DFT results

- 1T-MnLi$_{2}$O$_{2}$ (0001) surface, 15.7 Å slab: PBEsol+U electron affinity 0.51 eV
- RuTiTe (110) surface (space group F$\bar{4}$3m), 8.6 Å slab: r2SCAN meta-GGA electron affinity 3.70 eV
- InGa4P3As2 (space group Cm), (010) surface, 5.9 Å film: r2SCAN meta-GGA electron affinity 4.84 eV
- Ge2AsP, sheet: DFT (PBE) electron affinity 3.88 eV
- ordered Sn$_{0.25}$Si$_{0.75}$ (11$\bar{2}$0) surface (space group P3m1), d$_{slab}$ = 8.1 Å, hydrogen termination: DFT (PBE) electron affinity 3.26 eV
- InS, neutral S vacancy in a sheet, 36-atom cell: DFT (PBE) (remark: doubtful) electron affinity 4.83 eV
- As$_{2}$S$_{3}$ (space group P2$_{1}$/c), 2D sheet, thickness of 2 layers: HSE06@PBE electron affinity 3.70 eV
- PbSb2O6-type CaSb$_{2}$O$_{6}$ (11$\bar{2}$0) surface, 7.9 Å slab: PBE+D4 electron affinity 5.49 eV